At the r2SCAN level, a (0001)-oriented Li$_9$Al$_4$Sn$_5$ surface (P$\bar{3}$m1) (top layer a half layer of Li, then Li and Sn and, on the other side, top layer a half layer of Li, then Sn) shows a mean surface stress (f$_{xx}$ + f$_{yy}$)/2 (tension positive) of 1.2 N/m. According to r²SCAN+rVV10, the (221) surface of cubic CsGeBr3 (Pm-3m) (ending in half a plane of GeBr2 over CsBr) has a mean surface stress (f$_{xx}$ + f$_{yy}$)/2 (tension positive) of -0.1 N/m. At the r2SCAN level, a (100)-oriented Ti$_3$SiN$_4$ surface (Pm$\bar{3}$m) (top layer TiSiN$_2$, then Ti$_2$N$_2$ and, on the other side, top layer Ti$_2$N$_2$, then TiSiN$_2$) shows a mean surface stress (f$_{xx}$ + f$_{yy}$)/2 (tension positive) of 6.4 N/m. At the r²SCAN+rVV10 level, a (112)-oriented MgRu$_2$O$_8$ surface (P1) (top layer a half layer of O, then O and, on the other side, top layer a half layer of O, then Mg) shows a mean surface stress (f$_{xx}$ + f$_{yy}$)/2 (tension positive) of 0.2 N/m.